Calculated properties

At the ωB97X-D3(BJ) level, the gas-phase protolysis Rh(EtCp)(chd) + PH3 → Rh(PH2)(chd) + EtCpH (EtCpH: 1-ethylcyclopentadiene, chd: 1,3-cyclohexadiene) shows a Rh-P distance (new bond in the first product) of 2.25 Å, a Rh-P Mayer bond order (new bond in the first product) of 1.09, a Hirshfeld charge on the Rh in the first product of 0.24 e, a H-C distance (new bond in the second product) of 1.11 Å and a H-C Mayer bond order (new bond in the second product) of 0.92.